rev-vdW-DF2 predicts that MoBr$_4$* dissociation into MoBr$_3$* and Br* on the Si-terminated (112) surface of tetragonal MoSi$_2$ with 5.6 preadsorbed I atoms per nm² (supercell area of 1.24 nm²) (remark: the surface itself rearranges; the layer rearranges into a higher form than its reference, and a lower one may exist; the search may have missed a lower arrangement of the layer) has a Mo-Br bond length in the transition state (breaking bond) of 3.38 angstrom, an imaginary frequency of the transition state (magnitude, rigid slab) of 22 cm⁻¹, a net atomic Bader charges summed over the adsorbate in the transition state of -1.15 e and a zero-point energy correction to the forward activation energy of 0.00 eV.
RPBE on rescaled r2SCAN geometries predicts that an unsupported 1.11-nm-thick nanosheet with (110) faces, made of tantalum carbide (TaC) [Fm-3m, #225] (7-atomic-layer-thick film) (remark: this method missed its lab check on elements' work functions) has a workfunction ϕ of 3.88 eV.
r2SCAN+rVV10 predicts that a gain peak (mostly the antisymmetric C-H stretch of CH3 bonded to Ge) in the infrared difference spectrum (after less before, reacting groups only, field normal to the surface, 20 cm-1 line width) of the step GeH3CH3(g) → GeH2CH3* + H* (at the two atoms of one dimer (bare Si and bare Si)) on silicon (001) (clean, 2x1 reconstruction) (2.4 nm² surface cell) (remark: the product may have lower forms) has a harmonic frequency of 3119 cm⁻¹.
r2SCAN+rVV10//rev-vdW-DF2 gives the reaction Al(CH3CH(CH2)CH3)2(Cp)* → Al(CH3CH(CH2)CH3)2* + (Cp)* on Al/Ru-terminated RuAl(110) (remark: this method puts whole depositions too far uphill; an adsorbate's ring lies on the surface, and has nearly left its metal; the slab's lower magnetic state isn't used) an energy change of the surface reaction, each species adsorbed on its own of -0.32 eV.
DD-PBE0 on HSE06 geometries gives a complex of a substitutional Fe impurity at the Ga site and a substitutional Sn impurity at the Ga site in monoclinic gallium oxide (charge +1, spin 5/2, on the Ga site with 6 O at a mean 2.00 Å and the Ga site with 6 O at a mean 2.00 Å, about C1 symmetry, nucleus: O with 2 Ga at 1.89 to 2.13 Å, 1 Sn at 2.09 Å and 1 Fe at 2.10 Å, 2.1 Å from the atom with the most spin) an isotropic hyperfine interaction with the oxygen-17 nucleus of -9.05 MHz, an A$_{dip}$(¹⁷O) (A∥ = A$_{iso}$ + 2A_dip) of -2.63 MHz, a ¹⁷O quadrupolar coupling constant C$_Q$ of -2.59 MHz and a site spin magnetisation (Voronoi-cell integration) of 0.069 electrons.
PBE0-D3(BJ) gives gaseous HfI3 an electric dipole moment of 0.00 D.
HISS predicts that a complex of a substitutional Al impurity at the Si site and a substitutional O impurity at the N site in beta-silicon nitride [P6$_3$/m, #176] (N site with 3 Si ligands, mean bond length 1.73 Å, net spin moment 0 μB when the charge is 0 and 1 μB when it is -1) (remark: one charge is never the lowest (negative U); one vibration describes it poorly; from an extrapolated curve; such values missed their lab check) has an electron–phonon coupling strength (Huang–Rhys factor) in charge state -1, from the geometry of charge state 0 of 58.
HSE06 ΔSCF on r2SCAN+rVV10 geometries gives an N atom (bonded to 2 C and In; accepting an H bond from O) of intact adsorbed In(NMe2)3 on OH-terminated amorphous InGaZnO$_4$ (6.9 OH nm⁻²) (adsorbed at a surface density of 0.86 × 10¹⁴ per cm²) (remark: its lab check passed, but had no case like this; one small patch, and a learned potential made the glass; the surface is metastable, as it has a lower form) a N 1s binding energy (referenced to the vacuum level of the adsorbate-free surface, calibrated to one measured line) of 403.61 eV.
transition-state theory on r2SCAN+rVV10 predicts that a single Nb adatom on Cu(100) (remark: this method missed its lab check on barriers) has a hopping rate per path in the easiest direction at 25 °C of 6600 s⁻¹, a hopping rate per path in the easiest direction at 100 °C of 360000 s⁻¹, a hopping rate per path in the easiest direction at 250 °C of 3.5e+07 s⁻¹ and a hopping rate per path in the easiest direction at 400 °C of 4.3e+08 s⁻¹.
LAK on r2SCAN geometries gives a Ga atom (bonded to 4 O; 3.67 Å from the defect) at interstitial H (charge -1; as a hydroxyl; nearest metals Ga at 2.6 Å, In at 2.7 Å, In at 2.9 Å, In at 2.9 Å and Ga at 2.9 Å) in a-InGaO (In:Ga = 1:1) (remark: such values missed their lab check; a learned potential made the glass; metals trap two of the electrons, and in HSE06 such forms are almost never as stable as charge +1) a ⁷¹Ga quadrupole coupling C_Q (eQV_zz/h) of 13.2 MHz.
DFT (r2SCAN) predicts that an O atom (bonded to 3 In and 1 Zn; 3.03 Å from the defect) at an O vacancy holding one H (charge +1; as H on metal; the missing O was bonded to 3 In; nearest metals In at 1.9 Å, In at 2.0 Å, In at 2.1 Å, In at 3.6 Å and In at 3.7 Å) in a-InZnO (In:Zn = 5:1) (remark: not checked against measurements; a learned potential made the glass; without the cell's charged background, about 0.2 eV higher per unit of positive charge; with the core hole its sign may differ) has an initial-state O 1s core-level binding energy shift relative to the O average in the defect-free film of 0.25 eV and a change in the atom's initial-state O 1s binding energy on introducing the defect of 0.24 eV.
hybrid DFT (HSE06) gives a complex of a substitutional C impurity at the N site and a substitutional C impurity at the N site in w-aluminum nitride (charge -1, spin 1/2, about Cs symmetry, nucleus: C with 4 Al at 1.91 to 1.97 Å, part of the defect and with the most spin) an A(¹³C) principal value (smallest in magnitude) of 0.05 MHz, an intermediate-magnitude principal value of the ¹³C hyperfine tensor of 0.68 MHz, an A(¹³C) principal value (largest in magnitude) of 110 MHz and a core polarisation term of the ¹³C isotropic HFCC of -41.5 MHz.